Simulation summary

Er₂CoAl₃ [P6₃/mmc]
functional: r²SCAN
elastic shear modulus: 66 GPa
Young's modulus: 160 GPa

Rb₃AuPb₄ [Pmmn]
functional: r2SCAN+rVV10
net magnetization: 0.0 Bohr magnetons per atom

CuVP₂S₆ [P1]
functional: spin-polarised G0W0 from HSE06 (with r2SCAN+U's spin-orbit coupling added)
CBM spin splitting (G0W0+SOC, HSE06 starting point): 0.86 eV
Eg (HSE06+G0W0+SOC): 2.07 eV
E(lowest empty d) − E_CBM (G₀W₀/HSE06 + SOC): 0.00 eV

RbGeI₃ [Pm3̄m]
functional: r²SCAN
elastic shear modulus: 12 GPa
Young's modulus: 31 GPa

AgCuGa₂Te₂Se₂ [C2]
functional: the RPA on a reaction (on r2SCAN's orbitals)
−ΔE_RPA for O₂ uptake: 5.88 eV per molecule

Ta₂VC₂ [R3̄m]
functional: r²SCAN
E_f: -0.6 eV atom⁻¹

RbAl(SO4)2 [P-3]
functional: r²SCAN
net magnetization: 0.0 Bohr magnetons per atom

LiV₄O₁₀ [P1]
functional: r2SCAN+U
remark: the magnetic order is undecided
maximum on-site magnetic moment: 0.66 Bohr magnetons
saturation magnetic polarisation Js: 0.00 T
min(E_non-FM) − EFM: -1 meV per magnetic atom